We ran r2SCAN on an O atom (bonded to 1 In and 3 Zn; 3.26 Å from the defect) at an O vacancy (charge +2; the missing O was bonded to 2 In and 1 Ga; nearest metals In at 2.6 Å, In at 2.6 Å, Zn at 2.8 Å, In at 2.9 Å and Ga at 3.1 Å) in amorphous InGaZnO4 generated with a cooling rate of 270 K/ps (remark: not checked against measurements; a learned potential made the glass; without the cell's charged background, about 0.2 eV higher per unit of positive charge; with the core hole its sign may differ) and found that its ΔE_B(O 1s, initial state) with respect to the pristine-film O average is 0.33 eV and its initial-state oxygen 1s core-electron binding energy minus that of the same atom without the defect is 0.47 eV.

We ran r2SCAN on an O atom (neighbours Zn at 1.97 Å (which has 3 O), Zn at 1.99 Å (4 O), In at 2.12 Å (6 O), Zn at 2.15 Å (4 O); H at 2.24 Å; 2.04 Å from the defect) at an O vacancy holding one H (charge -1; as H on metal; the missing O was bonded to 4 Zn; nearest metals Zn at 1.5 Å, Zn at 1.7 Å, In at 2.1 Å, Zn at 2.7 Å and Zn at 3.3 Å) in amorphous In-Ga-Zn-O (In:Ga:Zn = 1:1:4) (remark: not checked against measurements; a learned potential made the glass; it may ionize in a larger cell; metals trap two of the electrons, and in HSE06 such forms are almost never as stable as charge +1; without the cell's charged background, about 0.2 eV higher per unit of positive charge; with the core hole its sign may differ) and found that its ΔE_B(O 1s, initial state) with respect to the pristine-film O average is -0.45 eV and its initial-state oxygen 1s core-electron binding energy minus that of the same atom without the defect is -0.74 eV.

When an O atom (bonded to 1 Ga and 3 Zn; 2.74 Å from the defect) at interstitial H (charge -1; as a hydroxyl; nearest metals Zn at 2.3 Å, Ga at 2.4 Å, Zn at 2.7 Å, In at 2.8 Å and Ga at 2.8 Å) in amorphous In-Ga-Zn-O (In:Ga:Zn = 3:1:2) is calculated with r2SCAN (remark: not checked against measurements; a learned potential made the glass; it may ionize in a larger cell; metals trap two of the electrons, and in HSE06 such forms are almost never as stable as charge +1; includes a lasting rearrangement of the glass; without the cell's charged background, about 0.2 eV higher per unit of positive charge; with the core hole its sign may differ), the ΔE_B(O 1s, initial state) with respect to the pristine-film O average is -0.57 eV and the initial-state oxygen 1s core-electron binding energy minus that of the same atom without the defect is 0.11 eV.

When an O atom (bonded to 2 In and 1 Ga; 2.60 Å from the defect) at an O vacancy holding two H (charge 0; as two H on metals; the missing O was bonded to 1 In and 2 Ga; nearest metals Ga at 1.9 Å, Ga at 2.0 Å, In at 2.2 Å, In at 3.5 Å and Ga at 3.7 Å) in indium gallium oxide (amorphous, 1 In per 1 Ga) is calculated with r2SCAN (remark: not checked against measurements; a learned potential made the glass; with the core hole its sign may differ), the ΔE_B(O 1s, initial state) with respect to the pristine-film O average is -0.27 eV and the initial-state oxygen 1s core-electron binding energy minus that of the same atom without the defect is -0.12 eV.